Relaxed structures from a DFT study of Ge on C's site at the 90° Shockley partial in C (Fd-3m)

They can include metastable forms and reference structures, such as a clean host or a free molecule. Learned potentials proposed many of the starting structures, and made any amorphous part.

The defect in the dipole's cell (C575Ge), relaxed in r2SCAN:
576
Lattice="12.3639 -12.4029 0.0097 13.8274 12.4029 -0.0127 0 0 10.0687" pbc="T T T"
C 12.922 -10.568 0.019
C 14.334 -10.039 0.019
C 9.916 -8.51 0.01
C 14.275 -8.497 0.013
C 11.365 -7.987 0.012
C 15.696 -7.969 0.009
C 6.923 -6.45 0.006
C 11.34 -6.436 0.01
C 15.679 -6.449 0.008
C 12.796 -5.927 0.011
C 12.813 -4.383 0.011
C 17.122 -4.445 0.004
C 18.56 -3.982 0.009
C 14.274 -3.882 0.01
C 5.4 -3.845 0.003
C 9.897 -3.838 0.007
C 18.558 -2.504 0
C 22.801 -2.395 0.005
C 9.959 -2.285 0.011
C 14.338 -2.34 0.012
C 15.796 -1.853 0.011
C 2.356 -1.814 0.018
C 11.475 -1.789 0.011
C 15.923 -0.3 0.013
C 24.06 -0.275 0.004
C 2.194 -0.247 0.036
C 11.628 -0.244 0.022
C 17.393 0.149 0.035
C 22.575 0.22 0.007
C 0.706 0.266 0.021
C 4.98 0.316 0.048
C 13.112 0.258 0.013
C 17.679 1.718 0.009
C 13.256 1.804 0.011
C 22.366 1.795 0.004
C 4.833 1.89 0.008
C 8.999 1.929 0.019
C 14.748 2.31 0.01
C 23.809 2.341 0.001
C 10.432 2.377 0.008
C 10.487 3.902 0.004
C 14.821 3.856 0.007
C 11.934 4.396 0.004
C 16.307 4.361 0.006
C 20.769 4.373 -0.006
C 11.954 5.929 0.002
C 16.32 5.921 0.003
C 9.074 6.442 0.003
C 13.399 6.442 0.001
C 17.79 6.446 0
C 9.062 7.959 0.004
C 13.379 7.985 -0.001
C 17.766 8.011 -0.003
C 10.487 8.478 -0.003
C 14.818 8.507 -0.001
C 14.752 10.054 0
C 11.837 10.556 -0.004
C 8.776 0.447 0.176
C 7.274 0.458 0.844
C 6.947 1.943 1.139
C 7.662 -3.809 1.234
C 7.673 -2.23 1.205
C 21.914 -0.374 1.246
C 8.328 2.474 1.248
C 5.48 4.453 1.231
C 10.75 -10.578 1.272
C 12.175 -10.048 1.275
C 12.108 -8.502 1.272
C 16.423 -8.475 1.262
C 9.165 -7.993 1.269
C 13.542 -7.984 1.271
C 9.14 -6.431 1.265
C 13.52 -6.445 1.27
C 17.837 -6.447 1.254
C 19.282 -5.962 1.262
C 6.182 -5.932 1.267
C 10.607 -5.915 1.269
C 14.962 -5.937 1.268
C 19.275 -4.464 1.267
C 10.619 -4.36 1.269
C 14.977 -4.408 1.269
C 6.169 -4.343 1.259
C 12.1 -3.859 1.271
C 16.42 -3.923 1.267
C 20.687 -3.924 1.27
C 16.469 -2.401 1.27
C 20.658 -2.377 1.275
C 3.127 -2.32 1.276
C 12.166 -2.314 1.274
C 17.903 -1.943 1.27
C 22.07 -1.889 1.26
C 4.587 -1.761 1.284
C 13.65 -1.813 1.274
C 9.263 -1.738 1.252
C 17.982 -0.435 1.256
C 13.78 -0.266 1.277
C 4.435 -0.2 1.345
C 9.516 -0.189 1.315
Ge 19.932 0.07 1.334
C 15.259 0.232 1.273
C 2.891 0.292 1.306
C 10.973 0.283 1.288
C 24.739 0.254 1.259
C 11.103 1.831 1.272
C 15.443 1.778 1.269
C 2.712 1.853 1.271
C 20.052 1.897 1.266
C 12.568 2.329 1.27
C 16.985 2.271 1.267
C 21.574 2.32 1.26
C 4.1 2.4 1.261
C 17.038 3.833 1.264
C 12.639 3.871 1.264
C 21.532 3.873 1.258
C 8.347 3.959 1.256
C 18.535 4.341 1.264
C 9.785 4.427 1.259
C 14.106 4.378 1.263
C 9.796 5.941 1.259
C 14.126 5.925 1.26
C 18.536 5.927 1.259
C 11.233 6.445 1.258
C 15.587 6.441 1.26
C 11.215 7.974 1.255
C 15.564 7.995 1.258
C 12.642 8.498 1.255
C 17.019 8.529 1.258
C 12.58 10.041 1.253
C 13.996 10.57 1.256
C 13.852 12.141 1.258
C 7.371 -0.158 2.319
C 6.206 2.468 2.436
C 12.926 -10.567 2.534
C 14.337 -10.036 2.536
C 9.917 -8.511 2.529
C 14.276 -8.496 2.53
C 11.365 -7.988 2.53
C 15.699 -7.973 2.526
C 6.923 -6.452 2.528
C 11.341 -6.436 2.528
C 15.682 -6.45 2.525
C 8.396 -5.912 2.521
C 12.797 -5.926 2.529
C 17.118 -5.949 2.519
C 12.815 -4.382 2.529
C 17.126 -4.442 2.526
C 8.396 -4.333 2.513
C 18.565 -3.976 2.527
C 14.276 -3.881 2.529
C 5.432 -3.815 2.523
C 9.891 -3.832 2.528
C 18.569 -2.495 2.544
C 22.805 -2.397 2.517
C 9.942 -2.275 2.534
C 14.342 -2.339 2.531
C 5.389 -2.219 2.516
C 15.803 -1.851 2.529
C 2.349 -1.816 2.529
C 11.467 -1.785 2.538
C 7.02 -1.696 2.452
C 15.936 -0.298 2.526
C 24.064 -0.277 2.51
C 2.189 -0.246 2.54
C 17.417 0.152 2.502
C 22.564 0.219 2.49
C 0.712 0.266 2.526
C 13.109 0.259 2.544
C 17.687 1.718 2.526
C 13.257 1.805 2.531
C 22.363 1.793 2.512
C 4.809 1.94 2.527
C 8.968 1.878 2.518
C 14.75 2.31 2.526
C 23.81 2.339 2.516
C 10.418 2.354 2.525
C 19.273 3.83 2.548
C 10.479 3.891 2.519
C 14.822 3.857 2.522
C 6.202 3.963 2.472
C 11.931 4.389 2.52
C 16.31 4.363 2.521
C 20.769 4.371 2.523
C 7.633 4.452 2.506
C 11.952 5.925 2.516
C 16.323 5.925 2.518
C 7.636 5.951 2.513
C 9.074 6.447 2.512
C 13.399 6.439 2.517
C 17.797 6.452 2.517
C 9.064 7.965 2.516
C 13.378 7.982 2.514
C 17.777 8.028 2.514
C 10.489 8.478 2.512
C 14.816 8.505 2.514
C 14.749 10.052 2.513
C 11.841 10.554 2.507
C 11.618 -0.242 2.555
C 8.823 0.318 2.556
C 19.299 2.252 2.553
C 19.942 -1.949 2.663
C 5.029 0.444 2.699
C 19.614 -0.499 3.124
C 6.52 0.452 3.378
C 18.14 -0.467 3.664
C 6.85 1.931 3.671
C 10.752 -10.582 3.789
C 12.177 -10.05 3.792
C 12.109 -8.503 3.79
C 16.423 -8.468 3.789
C 9.165 -7.999 3.788
C 13.544 -7.984 3.789
C 9.139 -6.435 3.783
C 13.522 -6.443 3.788
C 17.841 -6.446 3.774
C 19.283 -5.956 3.783
C 6.18 -5.932 3.785
C 10.607 -5.917 3.786
C 14.965 -5.934 3.786
C 19.288 -4.456 3.79
C 10.62 -4.362 3.786
C 14.982 -4.404 3.787
C 6.169 -4.346 3.78
C 20.726 -3.969 3.801
C 12.102 -3.86 3.788
C 16.427 -3.915 3.786
C 7.657 -3.81 3.771
C 20.72 -2.473 3.83
C 16.476 -2.393 3.791
C 3.117 -2.329 3.781
C 12.172 -2.315 3.791
C 7.665 -2.227 3.754
C 17.903 -1.951 3.783
C 22.094 -1.897 3.773
C 4.556 -1.762 3.78
C 13.659 -1.811 3.79
C 9.224 -1.738 3.812
C 13.8 -0.265 3.795
C 21.972 -0.318 3.755
C 4.287 -0.193 3.842
C 15.287 0.236 3.786
C 2.841 0.286 3.809
C 10.925 0.289 3.824
C 24.755 0.25 3.768
C 20.152 1.732 3.848
C 11.095 1.832 3.791
C 15.451 1.782 3.783
C 2.708 1.857 3.788
C 12.568 2.327 3.787
C 16.98 2.276 3.775
C 21.601 2.304 3.793
C 4.1 2.416 3.788
C 8.292 2.393 3.759
C 17.035 3.837 3.778
C 8.33 3.921 3.764
C 12.639 3.871 3.781
C 21.534 3.861 3.781
C 5.484 4.45 3.752
C 9.776 4.408 3.771
C 14.107 4.376 3.78
C 18.53 4.357 3.786
C 9.792 5.928 3.77
C 14.126 5.923 3.776
C 18.532 5.933 3.779
C 11.234 6.434 3.771
C 15.586 6.438 3.776
C 11.22 7.961 3.767
C 15.563 7.991 3.773
C 12.646 8.492 3.769
C 17.014 8.524 3.772
C 12.588 10.036 3.766
C 14.003 10.568 3.77
C 13.867 12.14 3.77
C 9.37 -0.193 3.862
C 20.528 0.168 4.016
C 6.428 -0.178 4.832
C 9.916 -8.518 5.048
C 14.278 -8.494 5.048
C 11.365 -7.989 5.048
C 15.701 -7.964 5.045
C 6.922 -6.456 5.044
C 11.34 -6.437 5.046
C 15.687 -6.439 5.043
C 8.395 -5.92 5.038
C 12.798 -5.925 5.046
C 17.127 -5.935 5.036
C 12.817 -4.38 5.047
C 17.143 -4.418 5.042
C 8.4 -4.344 5.029
C 14.282 -3.876 5.046
C 18.591 -3.936 5.049
C 5.4 -3.844 5.038
C 9.896 -3.839 5.042
C 22.833 -2.426 5.026
C 5.34 -2.29 5.029
C 9.959 -2.286 5.046
C 14.35 -2.332 5.049
C 11.476 -1.789 5.047
C 15.821 -1.839 5.044
C 6.795 -1.722 4.964
C 15.994 -0.294 5.024
C 24.098 -0.287 5.024
C 17.53 0.183 4.995
C 22.654 0.188 4.997
C 17.701 1.733 5.015
C 13.262 1.804 5.046
C 22.383 1.765 5.042
C 4.833 1.89 5.042
C 19.268 2.239 5.046
C 14.757 2.308 5.043
C 23.817 2.334 5.042
C 6.208 2.447 4.968
C 10.433 2.377 5.041
C 19.271 3.823 5.039
C 10.488 3.901 5.036
C 14.823 3.855 5.04
C 6.198 3.951 5
C 7.632 4.439 5.021
C 11.935 4.395 5.037
C 16.309 4.358 5.039
C 20.762 4.359 5.036
C 7.638 5.94 5.026
C 11.956 5.927 5.034
C 16.321 5.92 5.036
C 9.083 6.424 5.032
C 13.401 6.44 5.034
C 17.789 6.447 5.035
C 9.081 7.925 5.036
C 13.381 7.982 5.031
C 17.766 8.012 5.032
C 10.504 8.456 5.023
C 14.819 8.505 5.032
C 14.754 10.052 5.033
C 11.859 10.542 5.023
C 12.928 -10.567 5.054
C 14.338 -10.037 5.054
C 18.63 -2.41 5.059
C 20.083 -1.955 5.116
C 2.358 -1.814 5.051
C 2.197 -0.247 5.071
C 11.632 -0.244 5.06
C 0.713 0.265 5.056
C 4.979 0.316 5.082
C 13.124 0.259 5.051
C 8.999 1.928 5.053
C 8.776 0.447 5.21
C 20.428 -0.464 5.39
C 7.274 0.457 5.878
C 21.921 -0.457 6.146
C 7.673 -2.23 6.239
C 6.947 1.942 6.174
C 10.758 -10.584 6.306
C 12.18 -10.049 6.309
C 12.11 -8.503 6.306
C 16.425 -8.473 6.296
C 9.152 -8.021 6.303
C 13.545 -7.982 6.306
C 9.13 -6.444 6.299
C 13.524 -6.44 6.304
C 17.84 -6.446 6.287
C 19.282 -5.964 6.295
C 6.18 -5.931 6.301
C 10.603 -5.923 6.303
C 14.969 -5.928 6.302
C 19.29 -4.465 6.301
C 10.617 -4.363 6.303
C 14.989 -4.394 6.302
C 6.169 -4.342 6.293
C 20.73 -4.001 6.313
C 12.101 -3.86 6.305
C 16.442 -3.897 6.3
C 7.661 -3.809 6.269
C 20.74 -2.526 6.321
C 16.502 -2.359 6.302
C 3.126 -2.32 6.311
C 12.169 -2.313 6.308
C 22.129 -1.957 6.284
C 17.957 -1.882 6.306
C 4.587 -1.76 6.319
C 13.66 -1.809 6.306
C 9.263 -1.738 6.286
C 13.809 -0.266 6.309
C 18.113 -0.33 6.295
C 9.516 -0.189 6.349
C 15.323 0.237 6.303
C 24.749 0.247 6.291
C 2.891 0.292 6.342
C 10.974 0.283 6.322
C 19.912 1.705 6.327
C 11.105 1.832 6.306
C 15.463 1.779 6.302
C 2.713 1.854 6.306
C 21.55 2.22 6.295
C 12.571 2.329 6.304
C 16.992 2.267 6.301
C 4.101 2.401 6.295
C 8.328 2.473 6.283
C 17.039 3.831 6.298
C 21.5 3.825 6.291
C 12.64 3.871 6.298
C 8.348 3.956 6.29
C 18.533 4.348 6.299
C 9.788 4.421 6.293
C 14.107 4.377 6.298
C 5.481 4.453 6.264
C 9.803 5.928 6.293
C 14.126 5.924 6.295
C 18.534 5.93 6.293
C 11.238 6.438 6.293
C 15.587 6.439 6.294
C 11.225 7.964 6.291
C 15.564 7.994 6.293
C 12.648 8.492 6.291
C 17.018 8.529 6.292
C 12.59 10.033 6.287
C 14.001 10.567 6.291
C 13.857 12.138 6.295
C 4.435 -0.2 6.38
C 19.558 0.154 6.382
C 7.371 -0.158 7.353
C 8.396 -4.334 7.546
C 5.388 -2.218 7.55
C 7.02 -1.696 7.486
C 24.047 -0.289 7.529
C 22.542 0.197 7.507
C 22.36 1.767 7.533
C 23.809 2.328 7.543
C 6.206 2.466 7.47
C 6.202 3.96 7.505
C 7.633 4.448 7.54
C 20.762 4.36 7.55
C 7.638 5.944 7.547
C 17.776 8.029 7.548
C 11.849 10.547 7.545
C 12.926 -10.568 7.569
C 14.337 -10.036 7.571
C 9.912 -8.521 7.559
C 14.277 -8.496 7.564
C 11.363 -7.992 7.562
C 15.7 -7.971 7.559
C 6.921 -6.455 7.557
C 11.339 -6.439 7.561
C 15.685 -6.445 7.558
C 8.393 -5.917 7.553
C 12.797 -5.926 7.561
C 17.123 -5.943 7.55
C 12.816 -4.381 7.561
C 17.135 -4.429 7.555
C 18.577 -3.955 7.555
C 14.281 -3.877 7.56
C 5.431 -3.814 7.557
C 9.89 -3.833 7.561
C 18.6 -2.449 7.559
C 22.825 -2.408 7.558
C 9.942 -2.275 7.567
C 14.349 -2.333 7.561
C 20.044 -1.982 7.56
C 2.348 -1.816 7.566
C 11.469 -1.785 7.57
C 15.817 -1.841 7.562
C 20.048 -0.506 7.572
C 15.985 -0.293 7.582
C 2.187 -0.247 7.578
C 11.622 -0.243 7.584
C 17.505 0.183 7.6
C 0.708 0.265 7.564
C 8.823 0.318 7.589
C 13.119 0.26 7.572
C 17.692 1.735 7.592
C 13.261 1.805 7.563
C 4.808 1.939 7.561
C 8.968 1.877 7.552
C 14.756 2.309 7.56
C 19.264 2.254 7.58
C 10.419 2.353 7.56
C 19.269 3.829 7.564
C 10.48 3.89 7.555
C 14.823 3.856 7.557
C 11.932 4.389 7.556
C 16.31 4.36 7.556
C 11.953 5.924 7.554
C 16.323 5.924 7.552
C 9.084 6.424 7.553
C 13.399 6.438 7.553
C 17.796 6.455 7.55
C 9.081 7.922 7.556
C 13.379 7.981 7.551
C 10.499 8.464 7.554
C 14.816 8.504 7.551
C 14.749 10.051 7.551
C 5.029 0.443 7.734
C 6.52 0.452 8.412
C 20.52 0.203 8.703
C 6.85 1.931 8.706
C 10.742 -10.583 8.821
C 12.172 -10.052 8.825
C 12.106 -8.505 8.822
C 16.421 -8.47 8.823
C 9.165 -7.998 8.817
C 13.542 -7.986 8.822
C 9.139 -6.435 8.814
C 13.52 -6.445 8.82
C 17.839 -6.449 8.805
C 19.281 -5.962 8.811
C 6.18 -5.931 8.815
C 10.607 -5.917 8.818
C 14.962 -5.936 8.818
C 19.283 -4.465 8.815
C 10.62 -4.362 8.818
C 14.978 -4.407 8.818
C 6.169 -4.345 8.812
C 20.722 -3.979 8.815
C 12.102 -3.86 8.82
C 16.42 -3.921 8.816
C 7.657 -3.81 8.804
C 20.708 -2.489 8.801
C 16.463 -2.399 8.816
C 3.117 -2.33 8.817
C 12.171 -2.315 8.822
C 7.665 -2.227 8.787
C 17.885 -1.966 8.828
C 22.079 -1.892 8.816
C 4.555 -1.762 8.814
C 13.657 -1.811 8.82
C 9.224 -1.738 8.846
C 13.796 -0.265 8.822
C 21.948 -0.318 8.813
C 15.279 0.235 8.823
C 2.84 0.286 8.844
C 24.723 0.252 8.807
C 11.095 1.832 8.825
C 15.446 1.782 8.823
C 20.144 1.752 8.788
C 2.707 1.857 8.823
C 12.568 2.327 8.82
C 16.974 2.277 8.829
C 21.598 2.312 8.8
C 4.1 2.415 8.822
C 8.292 2.393 8.793
C 17.033 3.839 8.819
C 8.33 3.921 8.8
C 12.639 3.871 8.816
C 21.533 3.865 8.804
C 5.483 4.448 8.784
C 9.776 4.407 8.812
C 14.106 4.377 8.815
C 18.528 4.362 8.811
C 9.793 5.927 8.813
C 14.126 5.923 8.812
C 18.531 5.935 8.808
C 11.233 6.436 8.812
C 15.586 6.438 8.811
C 11.218 7.965 8.811
C 15.562 7.992 8.809
C 12.643 8.495 8.81
C 17.014 8.524 8.807
C 12.583 10.04 8.808
C 13.998 10.57 8.81
C 13.852 12.139 8.807
C 18.101 -0.472 8.938
C 4.286 -0.193 8.877
C 9.37 -0.193 8.894
C 10.925 0.289 8.856
C 19.563 -0.529 9.49
C 6.428 -0.178 9.867
C 19.928 -1.952 9.97
C 6.795 -1.723 9.998
C 6.208 2.448 10.002
C 6.197 3.952 10.034
C 8.398 -5.915 10.07
C 17.116 -5.95 10.068
C 8.401 -4.342 10.062
C 5.341 -2.291 10.063
C 19.297 2.257 10.059
C 19.271 3.833 10.052
C 7.631 4.442 10.055
C 7.635 5.944 10.061
